Simulation summary

compound & symmetry & functional & result \\
\hline
tetragonal neptunium ruthenium silicide NpRu₂Si₂ & I4/mmm & r2SCAN & calculated band gap 0.00 eV \\
hexagonal calcium iridium silicide CaIr₃Si₂ & P6/mmm & r2SCAN & net magnetic moment μ 0.00 Bohr magnetons per atom \\